| Formula | Space group | Theory | Result | experiment |
|---|---|---|---|---|
| Ni$_{2}$PtO$_{4}$ | Imma | r²SCAN+U | calculated direct band gap 1.24 eV | - |
| Mn$_{2}$Rh$_{2}$S$_{5}$ | Pca2$_{1}$ | r²SCAN+U | calculated direct band gap 0.51 eV | - |
| CrCl$_{2}$ | I4$_{1}$/a | HSE06 | calculated direct band gap 3.47 eV | - |
| PtZrIrS$_{5}$ | P-1 | r²SCAN+rVV10 | calculated direct band gap 0.92 eV | - |
| Sb$_{2}$B$_{3}$N$_{3}$Te$_{3}$ | P321 | HSE06 | calculated direct band gap 1.23 eV; calculated band gap in the presence of spin-orbit coupling 0.57 eV | - |
| Sr$_{3}$VO$_{6}$ | Cmc2$_{1}$ | HSE06 | calculated direct band gap 2.32 eV | - |
| MgSb$_{2}$S$_{4}$ | Pbam | HSE06 | calculated direct band gap 2.26 eV | - |
| SbS$_{2}$F$_{6}$ | P-1 | HSE06 | calculated direct band gap 3.25 eV | - |
| Rh(CO$_{2}$)(CO$_{3}$) | P3 | HSE06+D3 | calculated direct band gap 2.50 eV; volumetric mass density 3.20 g/cc | - |
| CdGa$_{4}$O$_{4}$ | P2$_{1}$/c | r²SCAN | calculated direct band gap 1.53 eV | - |
| Bi$_{2}$GeTe$_{4}$ | R-3m | r²SCAN+rVV10 | calculated direct band gap 0.87 eV | band gap 0.18 eV |
| Pa$_{2}$Sn$_{4}$O$_{9}$ | I4/m | HSE06 | calculated direct band gap 3.31 eV | - |